Simulation summary

According to r2SCAN-D4//PBE0-D3(BJ), the gas-phase reaction InH2(nPr) → InH3 + propene (remark: not checked against measurements) has a ΔrH(298 K) of 92.1 kJ mol⁻¹. According to RPBE//PBE0-D3(BJ), the gas-phase reaction Al(N(CH3)2)2(acac) → Al(N(CH3)2)(acac) + N(CH3)2 (acac: acetylacetonate) (remark: not checked against measurements) has a heat of reaction, ΔH, at 298 K of 301.7 kJ mol⁻¹. At the r2SCAN-D4//PBE0-D3(BJ) level, the gas-phase reaction Co2(CO)8 → Co2(CO)7 + CO (remark: not checked against measurements; a ground state's spin is unsure) shows a heat of reaction, ΔH, at 298 K of 123.0 kJ mol⁻¹. At the PBE0-D3(BJ)//ωB97X-D3(BJ) level, the exchange reaction Rh(CH2CHCH2)(CO)2(g) + AlH3(g) → RhH(CO)2(g) + AlH2(CH2CHCH2)(g) (remark: not checked against measurements) shows a reaction enthalpy ΔHr (298 K) of 86.4 kJ mol⁻¹. According to ωB97M(2)//PBE0-D3(BJ), the gas-phase reaction Al(N(CH3)2)2Cp → AlH(N(CH3)2)Cp + CH3NCH2 (remark: not checked against measurements) has a heat of reaction, ΔH, at 298 K of 145.3 kJ mol⁻¹. According to ωB97M-V//ωB97X-D3(BJ), the gas-phase protolysis TiCl4 + CH3OH → Ti(CH3O)Cl3 + HCl (remark: this method missed its lab check on transition metals' reaction enthalpies) has a reaction enthalpy ΔHr (298 K) of -22.2 kJ mol⁻¹, a Gibbs free energy of reaction at 100 °C and 1 bar of -23.2 kJ mol⁻¹, a Gibbs free energy of reaction at 200 °C and 1 bar of -22.6 kJ mol⁻¹, a Gibbs free energy of reaction at 300 °C and 1 bar of -21.9 kJ mol⁻¹ and a Gibbs free energy of reaction at 400 °C and 1 bar of -21.3 kJ mol⁻¹. At the r2SCAN-D4//PBE0-D3(BJ) level, the gas-phase reaction BHI2 → BI2 + H (remark: not checked against measurements) shows a heat of reaction, ΔH, at 298 K of 399.8 kJ mol⁻¹. At the r2SCAN-D4//PBE0-D3(BJ) level, the gas-phase reaction BiH2(NHMe) → BiH + MeNH2 (remark: not checked against measurements; spin-orbit coupling is treated only roughly) shows a ΔrH(298 K) of -19.9 kJ mol⁻¹. According to PBE0-D3(BJ)//ωB97X-D3(BJ), the gas-phase protolysis Pt(CH3)2(cod) + HI → Pt(CH3)(cod)I + CH4 (cod: 1,5-cyclooctadiene) (remark: the same calculation in ωB97M-V missed its lab check on transition metals' reaction enthalpies) has a reaction enthalpy ΔHr (298 K) of -157.9 kJ mol⁻¹. At the ωB97M-V//ωB97X-D3(BJ) level, the exchange reaction MoF5(g) + Al(CH3)3(g) → Mo(CH3)F4(g) + Al(CH3)2F(g) (remark: not checked against measurements) shows a reaction enthalpy ΔHr (298 K) of -121.9 kJ mol⁻¹, a Gibbs free energy of reaction at 100 °C and 1 bar of -125.4 kJ mol⁻¹, a Gibbs free energy of reaction at 200 °C and 1 bar of -126.8 kJ mol⁻¹, a Gibbs free energy of reaction at 300 °C and 1 bar of -128.3 kJ mol⁻¹ and a Gibbs free energy of reaction at 400 °C and 1 bar of -129.8 kJ mol⁻¹. According to CCSD(T)//ωB97X-D3(BJ), the oxo-transfer reaction MoOF4 + CO → MoF4 + CO2 in the gas phase (remark: the same calculation in ωB97M-V missed its lab check on transition metals' reaction enthalpies) has a reaction enthalpy ΔHr (298 K) of 60.0 kJ mol⁻¹. According to PBE0-D3(BJ), the gas-phase reaction Rh(allyl)(cod) + H2 → RhH(cod) + propene (cod: 1,5-cyclooctadiene) (remark: not checked against measurements) has a ΔrH(298 K) of 105.3 kJ mol⁻¹ and a ΔS_rxn at 298 K and 1 bar of 71 J/(mol K). According to ωB97M-V//ωB97X-D3(BJ), the gas-phase reaction MoH2Cp2 + Si(NH2)4 → MoH2(NHSi(NH2)3)Cp + CpH (second reactant: a molecular model of an amino group; surface modeled: silicon nitride) (remark: not checked against measurements; the new group bends back onto the metal, which a surface may not allow) has a reaction enthalpy ΔHr (298 K) of 145.6 kJ mol⁻¹, a Gibbs free energy of reaction at 100 °C and 1 bar of 136.4 kJ mol⁻¹, a Gibbs free energy of reaction at 200 °C and 1 bar of 134.6 kJ mol⁻¹, a Gibbs free energy of reaction at 300 °C and 1 bar of 133.1 kJ mol⁻¹ and a Gibbs free energy of reaction at 400 °C and 1 bar of 131.6 kJ mol⁻¹. At the ωB97M-V//ωB97X-D3(BJ) level, the gas-phase conversion of Al(CH3)3 to Al(NH2NH)(CH3)2 via protonolysis by N2H4 with release of CH4 shows a reaction enthalpy ΔHr (298 K) of -102.1 kJ mol⁻¹, a Gibbs free energy of reaction at 100 °C and 1 bar of -91.9 kJ mol⁻¹, a Gibbs free energy of reaction at 200 °C and 1 bar of -89.8 kJ mol⁻¹, a Gibbs free energy of reaction at 300 °C and 1 bar of -87.8 kJ mol⁻¹ and a Gibbs free energy of reaction at 400 °C and 1 bar of -85.9 kJ mol⁻¹. According to ωB97M(2)//PBE0-D3(BJ), the gas-phase reaction IrCp(C2H4)2 + NH3 → Ir(NH2)(C2H4)2 + CpH (remark: not checked against measurements) has a ΔrH(298 K) of 245.6 kJ mol⁻¹. At the RPBE//PBE0-D3(BJ) level, the gas-phase reaction Hdmap → CH3CHCHN(CH3)CH3 + H2O (Hdmap: 1-dimethylamino-2-propanol) (remark: not checked against measurements) shows a heat of reaction, ΔH, at 298 K of 1.7 kJ mol⁻¹.